| Formula | Space group | Method | Remark | Highest zone-center phonon [cm⁻¹] |
|---|---|---|---|---|
| NaB2NbO6 | R-3 | DFT-PBEsol | without LO-TO splitting | 1210 |
| Sc2InN3 | Immm | DFT-PBEsol | without LO-TO splitting | 547 |